Calculated properties

low-density a-InGaZnO4 model with ρ = 4.75 g·cm⁻³, O atom (bonded to 1 In, 1 Ga and 2 Zn at 1.90 to 2.17 Å), quenched sample no. 8, free of defects / r2SCAN with semicore states (remark: such values missed their lab check; a learned potential made the glass; the sign means little, as η is near 1) / nuclear quadrupole coupling constant C_Q of ¹⁷O: -2.26 MHz